CsNiTiOF5 in Imma; r2SCAN+U; hole eff. mass (b direction): 2.1 m0; a-axis hole effective mass: 10 m0
AuPdSc in Cmcm, no. 63; r2SCAN meta-GGA; L* value: 70; colour parameter a*: 7; b* (CIELAB color): -5; chroma in the CIE L*a*b* colour space: 8
Na3O8SnTl3 in R-3m, no. 166; r2SCAN meta-GGA; Sn-site Vzz: 4.04 ×10²¹ V/m²; asymmetry parameter η of the Sn EFG tensor: 0.00
In2Se in I41/amd; HSE06 hybrid DFT; calculated Eg (with SOC): 0.00 eV
lanthanum chromate(V) in I4_1/amd, no. 141; r2SCAN+U; highest spin moment in any atom-centred sphere: 0.75 μB
Br4K2Pb in Cmmm, no. 65; HSE06 hybrid DFT; calculated Eg^dir: 4.35 eV; calculated Eg (with SOC): 3.59 eV; calculated smallest direct gap including spin–orbit coupling (SOC): 3.84 eV
C16H17IN2O3 in P-1, no. 2; r2SCAN+rVV10; calculated band gap: 3.41 eV
Y2ScPt7P3 in I-4m2; r2SCAN meta-GGA; orbital-resolved DOS at EF for Y 4d (eV⁻¹ per Y atom): 0.42; orbital-resolved DOS at EF for Sc 3d (eV⁻¹ per Sc atom): 0.17; orbital-resolved DOS at EF for Pt 5d (eV⁻¹ per Pt atom): 0.31; orbital-resolved DOS at EF for P 3p (eV⁻¹ per P atom): 0.25
Pd8Sb2Si in C2/m, no. 12; r2SCAN meta-GGA; 44 component of the elastic stiffness tensor in Voigt notation: 35.2 GPa; 55 component of the elastic stiffness tensor in Voigt notation: 21.8 GPa; 66 component of the elastic stiffness tensor in Voigt notation: 32.5 GPa; 15 component of the elastic stiffness tensor in Voigt notation: -18.7 GPa; 25 component of the elastic stiffness tensor in Voigt notation: 13.6 GPa; 35 component of the elastic stiffness tensor in Voigt notation: 11.7 GPa
GdO6Ra2Ta in Fm-3m, no. 225; HSE06 hybrid DFT; calculated Eg^dir: 4.95 eV; calculated Eg (with SOC): 4.82 eV
La3Sn5Tl2 in Cmmm, no. 65; r2SCAN meta-GGA; 5d-projected electron count per La site in the occupied bands: 2.3; occupied La 5d band center relative to the Fermi level: -2.24 eV; 4f-projected electron count per La site in the occupied bands: 0.2; occupied La 4f band center relative to the Fermi level: -1.20 eV; 6s-projected electron count per Tl site in the occupied bands: 1.5; occupied Tl 6s band center relative to the Fermi level: -6.26 eV
Ni6Cu5Sb in P2/m; r2SCAN meta-GGA; nearest-neighbour bond length d(Ni–Cu): 2.46 angstrom; nearest-neighbour bond length d(Ni–Sb): 2.53 angstrom
barium ditelluride in C2/m, no. 12; r2SCAN+rVV10; nearest-neighbour Te–Te distance: 2.83 angstrom; nearest-neighbour bond length d(Ba–Te): 3.53 angstrom
EuTl2Y in P4/mmm, no. 123; r2SCAN meta-GGA; hyperbolic bandwidth: 0.00 eV; average imaginary part of the interband relative permittivity (800–2500 nm): 32
Fr2GeS3 in C2/m; r2SCAN+rVV10; formation energy from the elements: -1.11 eV atom⁻¹
Pd7Pt2 in P-31m; r2SCAN meta-GGA; Pt magnetic moment: 0.45 μB
In3MoO7 in P2_1, no. 4; r2SCAN+U; bulk modulus B: 160 GPa
ordered CdTe0.75Se0.25 in Pmm2, no. 25; r2SCAN+rVV10; a-axis hole effective mass: 0.23 m0; hole effective mass along c: 0.73 m0; hole eff. mass (b direction): 3.5 m0
B7La2Re3 in Pcca, no. 54; r2SCAN meta-GGA; real part ε1 of the complex permittivity for 633 nm light: 7.2; imaginary part of the dielectric function at 633 nm: 22
BiGa2La5 in I4/mcm, no. 140; r2SCAN meta-GGA; Ga-site Vzz: -5.02 ×10²¹ V/m²; asymmetry parameter η of the Ga EFG tensor: 0.34; Ga NQCC (absolute value): 20.7 MHz; highest Ga NQR frequency: 10.6 MHz; Bi-site Vzz: -18.6 ×10²¹ V/m²; asymmetry parameter η of the Bi EFG tensor: 0.00
LiCmOSe in P4/nmm; r2SCAN meta-GGA; Cm-site μ_spin magnitude (incl. SO coupling): 6.17 μB
AgMgPd2 in P4/mmm, no. 123; r2SCAN meta-GGA; Mg-site Vzz: -0.48 ×10²¹ V/m²; asymmetry parameter η of the Mg EFG tensor: 0.00; Mg NQCC (absolute value): 2.33 MHz; highest Mg NQR frequency: 0.700 MHz; Pd-site Vzz: -6.34 ×10²¹ V/m²; asymmetry parameter η of the Pd EFG tensor: 0.57
SrPb2S3 in Immm; r2SCAN+rVV10; energy offset between the first and second valence bands: 0.69 eV
Al3CuGe2Sc3 in P-62m, no. 189; r2SCAN meta-GGA; Cu NQCC (absolute value): 9.40 MHz; highest Cu NQR frequency: 4.70 MHz; Al-site Vzz: -0.81 ×10²¹ V/m²; asymmetry parameter η of the Al EFG tensor: 0.64; Al NQCC (absolute value): 2.87 MHz; highest Al NQR frequency: 0.806 MHz
antimony trisulfate in R-3, no. 148; r2SCAN + spin-orbit coupling; r²SCAN bandgap including SOC: 4.78 eV
Ti20Si12C in P2/m; r2SCAN meta-GGA; nearest-neighbour bond length d(Ti–C): 2.17 angstrom; nearest-neighbour bond length d(Ti–Si): 2.56 angstrom; nearest-neighbour Ti–Ti distance: 2.56 angstrom
CoIrNi2 in Pmm2, no. 25; r2SCAN meta-GGA; hyperbolic bandwidth: 0.00 eV; average imaginary part of the interband relative permittivity (800–2500 nm): 53
Ba2F2S3V in Pnma, no. 62; r2SCAN shifted to the HSE06 gap; calculated energy difference ΔE (absorption onset minus band gap): 0.03 eV; direct absorption edge (α = 10 μm⁻¹): 3.11 eV; direct absorption coefficient at 589 nm: 0.00 per μm; limiting efficiency of a 0.5-micrometre-thick solar cell based on the direct absorption spectrum: 7.8 %
AgLaSe4Sr2 in P2/m, no. 10; r2SCAN+rVV10; 4d-projected electron count per Ag site in the occupied bands: 9.9; silver 4d band centre (filled states only, valence band top at zero): -2.74 eV; 5d-projected electron count per La site in the occupied bands: 1.8; 4f-projected electron count per La site in the occupied bands: 0.2; lanthanum 4f band centre (filled states only, valence band top at zero): -1.50 eV; 4p-projected electron count per Se site in the occupied bands: 5.1
Ag2HfTe3 in C2/m, no. 12; r2SCAN+rVV10; average partial charge on silver by Bader partitioning: 0.06 e; average partial charge on hafnium by Bader partitioning: 1.79 e; average partial charge on tellurium by Bader partitioning: -0.64 e
Bi2CaO6Pd in R3, no. 146; r2SCAN meta-GGA; 11 component of the elastic stiffness tensor in Voigt notation: 156 GPa; 12 component of the elastic stiffness tensor in Voigt notation: 122 GPa; 13 component of the elastic stiffness tensor in Voigt notation: 62.5 GPa; 33 component of the elastic stiffness tensor in Voigt notation: 114 GPa; 44 component of the elastic stiffness tensor in Voigt notation: 41.6 GPa; 14 component of the elastic stiffness tensor in Voigt notation: -9.7 GPa
AlHfTi in P6_3/mmc, no. 194; r2SCAN meta-GGA; electronic density of states N(EF) with SO coupling: 0.86 per eV per atom; cohesive energy per atom with spin-orbit coupling (SOC): 5.10 eV atom⁻¹